Computed values

GaInMg14 [P4/mmm] | HISS (remark: doubtful) | density of states within about 0.4 eV of the Fermi energy 0.313 states/eV per atom